Computed values

Task: estimate the PBE0-D3(BJ)/SMD//B3LYP-D4 result for the aqueous oxidation of the Si-H bond of Si(SiH3)(PH2)(OH)-H (a cluster model of silicon with phosphorus) by peracetic acid (3 further explicit waters, etchant at 1 mol/L, multistep oxidation) (remark: this method missed its lab check; in ωB97M-V/SMD it lies below a neighboring minimum, so is no barrier from that side).
Answer: first transition-state free energy with respect to infinitely separated reactants (silicon–oxygen bond formation and hydrogen transfer, 25 °C) 62.0 kJ/mol

Q: What does PBEsol give for the Mg_Ti substitutional defect at the (113) twin boundary in C54-type TiSi2 (one solute atom per 0.72 nm², with a the shortest axis and c the longest) (remark: not checked against measurements; the fracture surfaces are metastable)?
A: The Rice-Wang strengthening energy per solute atom (positive = strengthening, negative = embrittling), solute in its most stable site on either fracture surface is -1.52 eV.

Q: What does r²SCAN+rVV10 give for monolayer AlInSe2Te in the α-In2Se3 structure (bottom to top: Se-Al-Te-In-Se) (the polar form is the one with its fourfold metal below, in a form that is polar, but stacked as AbBaC, on the polar form's lattice) (remark: not checked against measurements)?
A: The energy relative to the polar phase is -17.43 meV per 5-atom cell.

Q: What does r²SCAN+rVV10//rev-vdW-DF2 give for the reaction 5 TiCpCl3(g) + 27/2 Si2Cl6(g) + 5/2 H2(g) → Ti5Si3(s) + 24 SiCl4(g) + 5 CpH(g) (remark: this method missed its lab check, putting depositions too far uphill)?
A: The ΔE_rxn (electronic) is 5.42 eV, the Gibbs reaction energy at 200 °C, all gases at 1 bar each is 1.05 eV, the Gibbs reaction energy at 300 °C, all gases at 1 bar each is 0.23 eV and the Gibbs reaction energy at 400 °C, all gases at 1 bar each is -0.55 eV.

Q: What does rev-vdW-DF2 give for the band of the symmetric C-H stretch of CH3 bonded to Si (3 modes per cell) at the reacting site after the step O-H* + SiMe3(NMe2) → O-SiMe3* + HNMe2 on hydroxylated α-Al2O3(1-102) (4.1 terminal OH/nm², 4.1 bridging OH/nm²) (1.2 nm² cell) (remark: not checked against measurements; the product may have lower forms)?
A: The IR intensity per cell with the field normal to the surface is 1.6 km/mol.

Task: estimate the RPBE//rev-vdW-DF2 result for SiH3N(CH3)2* → N(CH3)2* + SiH3* on I-precovered, Si-terminated TaSi2(10-12) (6.5 I/nm²) (1.53 nm² cell) (remark: the surface itself rearranges; the layer rearranges into a higher form than its reference, and a lower one may exist; the search may have missed a lower arrangement of the layer; it binds differently on the clean surface).
Answer: difference in gas-referenced transition-state energy between the covered and clean surfaces (covered − clean) 4.56 eV

Q: What does r²SCAN+rVV10//rev-vdW-DF2 give for the surface step Al(CH3)2Cl(ads) → Al(CH3)Cl(ads) + CH3(ads) on Al/Ni-terminated NiAl(110) with a preadsorbed CH3 coverage of 7.5 nm⁻² (0.94 nm² cell) (remark: the same calculation in rev-vdW-DF2 missed its lab check on clean surfaces' barriers; the layer has a lower arrangement that the search missed; the barrier may be far too high, as the path may not begin at the reactant's lowest pose; the saddle has no imaginary mode on a rigid slab; the layer rearranges into a higher form than its reference, and a lower one may exist)?
A: The apparent activation energy relative to the gas-phase reactant is 0.44 eV.

Q: What does r2SCAN give for an O atom (neighbours Zn at 1.96 Å (which has 3 O), Zn at 1.98 Å (4 O), Zn at 2.17 Å (4 O), In at 2.18 Å (6 O); 2.78 Å from the defect) at interstitial H (charge -1; as H on metal; nearest metals Zn at 1.7 Å, In at 1.9 Å, Zn at 2.9 Å, Zn at 3.3 Å and Zn at 3.4 Å) in amorphous In-Zn-O with In:Zn = 1:1 (remark: such values missed their lab check; a learned potential made the glass; usually not the lowest form at this charge; includes a lasting rearrangement of the glass)?
A: The nuclear quadrupole coupling constant C_Q of ¹⁷O is -2.44 MHz and the asymmetry parameter η of the electric field gradient tensor is 0.26.

Q: What does r²SCAN+rVV10 with HSE06 band edges give for substitutional Fe on the Zn site (Fe_Zn) in MgZnSe2 (P-4m2) (an ordered alloy) (remark: such peaks were too low in GaN; this method missed its lab check on levels)?
A: The luminescence band maximum for radiative capture of an electron by the defect with charge +1 is 1.62 eV.

Task: estimate the HSE06 on r²SCAN geometries result for an O atom (bonded to 2 In and 2 Zn; 3.14 Å from the defect) at an O vacancy holding one H (charge +1; as H on metal; the missing O was bonded to 2 In and 2 Zn; nearest metals Zn at 1.9 Å, Zn at 2.2 Å, In at 2.4 Å, In at 2.4 Å and Zn at 3.1 Å) in amorphous In-Zn-O with In:Zn = 1:3 (remark: such values missed their lab check; a learned potential made the glass).
Answer: nuclear quadrupole coupling constant C_Q of ¹⁷O 4.04 MHz

Q: What does harmonic transition-state theory on r²SCAN+rVV10//rev-vdW-DF2 give for the reaction Co(EtCp)2* → Co(EtCp)* + (EtCp)* on Si-terminated CoSi2(111) precovered with 8.1 H per nm² (1.49 nm² cell) (remark: the same calculation in rev-vdW-DF2 missed its lab check on clean surfaces' barriers; the layer has a lower arrangement that the search missed; any barrier to entering the layer is left out; the saddle is mainly another motion than the bond's breaking; may be too fast, as any rise to the separated fragments isn't counted)?
A: The log10(sr) at 300 °C, with sr the reactive sticking coefficient without blocking by the layer is -5.2.

Q: What does harmonic transition-state theory on rev-vdW-DF2 give for Mo(OH)Cl4* + H* → MoCl4* + H2O* on the Mo/N-terminated β-Mo2N(001) surface (remark: this method missed its lab check on barriers; only an estimate, as no saddle converged)?
A: The common logarithm of the rate constant of the forward reaction in s⁻¹ per site, at 200 °C and unit coverages is -4.6, the common logarithm of the rate constant of the forward reaction in s⁻¹ per site, at 300 °C and unit coverages is -1.3, the common logarithm of the rate constant of the forward reaction in s⁻¹ per site, at 400 °C and unit coverages is 1.0 and the log10 of the reverse rate constant in s⁻¹ at 300 °C, per site at unit coverages is 2.2.

Q: What does LDA + Landauer transport give for Co at the Σ17 (410)[001] symmetric tilt grain boundary in fcc Cu (substituting for Cu, 3.79 solute atoms per nm²) (remark: the same calculation in r2SCAN missed its lab check on pure metals' clean boundaries; the functionals differ widely on the added resistance; what a magnetic solute adds depends strongly on the functional; may not be converged)?
A: The RA_doped − RA_clean is 0.257 fΩ m², the areal resistance is 0.382 fΩ m², the mean probability of electron backscattering at the interface is 30.3 % and the Landauer–Büttiker conductance per unit area is 0.7935 ×10¹⁵ S/m².

Q: What does LAK on r²SCAN geometries give for an O atom (bonded to 1 In and 2 Ga; 3.30 Å from the defect) at an O vacancy holding one H (charge +1; as H on metal; the missing O was bonded to 3 Ga; nearest metals Ga at 1.9 Å, Ga at 1.9 Å, Ga at 2.6 Å, In at 3.2 Å and Ga at 3.3 Å) in amorphous In-Ga-O with In:Ga = 1:2 (remark: such values missed their lab check; a learned potential made the glass)?
A: The nuclear quadrupole coupling constant C_Q of ¹⁷O is 4.88 MHz.

Task: estimate the r²SCAN + T-matrix and Boltzmann transport result for an interstitial N atom (N_i) in 4H-silicon carbide (4H polytype, charge -1, no free-carrier scattering, 1e20 defects/cm³, averaged over directions) (remark: this method missed its lab check on dopants that give free carriers; the defect's scattering is probably a little low).
Answer: lattice thermal conductivity κL at 300 K with the defect modeled as a massless force-constant perturbation 203 W m⁻¹ K⁻¹

Q: What does RPBE on r²SCAN geometries give for vacancy-assisted Pt migration in tungsten (Pm-3n) (on W's site, paired with a vacancy of W) (remark: not checked against measurements)?
A: The migration barrier in all three dimensions is 3.39 eV, the highest transition-state energy among the impurity hops, referenced to the ground-state impurity–vacancy complex is 2.77 eV and the impurity–vacancy binding energy (positive if attractive) is 0.41 eV.

Task: estimate the r²SCAN ΔSCF on r²SCAN+rVV10 geometries result for a Cl atom (in Cl3Zr; bonded to Zr) of the adsorbed product of the step O-H* + ZrCl4 → O-ZrCl3* + HCl on (0001) face of hexagonal-phase La2O3 after hydroxylation, with OH at an areal density of 10.0 nm⁻² (coverage 0.83 per nm²) (remark: not checked against measurements; one of several forms of this termination; the surface is metastable, as it has a lower form; the product may have lower forms; a little less sure, as it converged slowly).
Answer: EB(Cl 2p3/2) − EB(Cl 2p3/2, Cl bonded to Zr in ZrCl4 gas) -4.09 eV and final-state contribution to the Cl 2p3/2 core-level shift relative to Cl bonded to Zr in gas-phase ZrCl4 -0.91 eV

Q: What does LAK on r²SCAN geometries give for an O atom (bonded to 3 Ga; 2.39 Å from the defect) at an O vacancy holding two H (charge 0; as two H on metals; the missing O was bonded to 3 Ga; nearest metals Ga at 1.7 Å, Ga at 1.9 Å, Ga at 2.1 Å, Zn at 2.9 Å and Ga at 3.0 Å) in amorphous Ga-Zn-O with Ga:Zn = 5:1 (remark: such values missed their lab check; a learned potential made the glass)?
A: The nuclear quadrupole coupling constant C_Q of ¹⁷O is 4.22 MHz.

Q: What does transition-state theory with Eckart tunneling on CCSD(T)//ωB97X-D3(BJ) give for the homogeneous gas-phase protolytic reaction between Nb(NH2)2Cl3 and NH3 producing Nb(NH2)3Cl2 and HCl (remark: the same calculation in ωB97M-V missed its lab check on rates; its basis overbinds saddles with such heavy atoms, so the barrier is probably too low)?
A: The log10 k at 100 °C (high-pressure limit, k in cm³ molecule⁻¹ s⁻¹) is -19.0, the log10 k at 200 °C (high-pressure limit, k in cm³ molecule⁻¹ s⁻¹) is -17.9, the log10 k at 300 °C (high-pressure limit, k in cm³ molecule⁻¹ s⁻¹) is -17.2 and the log10 k at 400 °C (high-pressure limit, k in cm³ molecule⁻¹ s⁻¹) is -16.6.

Task: estimate the binary-encounter-Bethe (BEB) theory on Hartree-Fock orbitals with an ωB97M-V threshold result for gaseous P(SiMe3)Cl2 (name: dichloro(trimethylsilyl)phosphine) (remark: not checked against measurements).
Answer: ⟨σ_ion v⟩ for Maxwellian electrons at kT_e = 2 eV 5.4e-16 m³/s, ⟨σ_ion v⟩ for Maxwellian electrons at kT_e = 3 eV 4.2e-15 m³/s, ⟨σ_ion v⟩ for Maxwellian electrons at kT_e = 5 eV 2.8e-14 m³/s and ⟨σ_ion v⟩ for Maxwellian electrons at kT_e = 10 eV 1.5e-13 m³/s

Task: estimate the PBEsol ΔSCF on r²SCAN+rVV10 geometries result for an O atom (in C4CrO4; bonded to C, and to Ir of the surface) of reacted Cr(CO)6 (split into C4CrO4 (on Ir), CO2 (with O from the slab, with no bond to the surface) and CO (on Ir)) on p(2×2)-O/Ir(111) (0.25 ML, fcc hollow) (coverage 0.98 per nm²) (remark: its lab check passed, but had no case like this; other products may be lower).
Answer: EB(O 1s) (EF = 0, calibrated to one experimental line) 531.52 eV

Task: estimate the r²SCAN+rVV10 result for the W vacancy–H adatom complex in freestanding monolayer 2H-WSe2 (remark: such values missed their lab check).
Answer: (-/2-) level's depth below the conduction band minimum -0.19 eV

Task: estimate the r2SCAN result for interstitial H in amorphous InGaZnO4 of low density (5.24 g/cm³) (168-atom sample no. 3, Fermi level at the conduction band minimum, against ½H2) (remark: a learned potential made the glass; the activation energy is too high, to judge by measurements).
Answer: combined formation (lowest) and long-range migration energy, E_f + Eb, in the +1 charge state -0.22 eV

Task: estimate the binary-encounter-Bethe (BEB) theory on G0W0 levels//ωB97X-D3(BJ) result for gaseous FSO3H (name: fluorosulfonic acid) (remark: not checked against measurements).
Answer: incident electron energy at maximum ionization cross section 104 eV